Calculated properties

Within r2SCAN meta-GGA, the (100) surface of C11b NbSi2 (4.9 Å film) is found to have a work function Φ of 4.3 eV. Experimentally, NbSi2 (P6222) has a work function of 4.2 eV.
Within DFT (PBE), a (110) film of LiRuGa2 (about 11 Å thick) is found to have a work function Φ of 4.2 eV.
Within DFT-LDA, the (110) surface of tetragonal MoN (I4/mmm) (4.0 Å film) is found to have a work function Φ of 3.8 eV. In experiments on MoN (phase not stated), the work function is 5.33 eV (capacitor top electrode material).
Within DFT (PBE), the (100) surface of orthorhombic NiFeB2 (Pmn2_1) (6.1 Å film) (remark: doubtful) is found to have a work function Φ of 5.1 eV.
A two-dimensional structure of monoclinic CrTiCl6 (C2) (2 layers) was studied in DFT-LDA, where its work function Φ equals 5.4 eV.
A slab cut parallel to the (110) plane of Sn (about 10 Å thick, with Si for the outermost Sn) was studied in DFT (PBEsol), where its work function Φ equals 4.8 eV.
Within DFT (PBEsol), the (100) surface of ε-InAu3 (7.1 Å film) is found to have a work function Φ of 4.9 eV.
Within DFT (PBEsol), the (110) surface of orthorhombic ReMoS2Te2 (Imm2) (15.0 Å film) is found to have a work function Φ of 4.8 eV.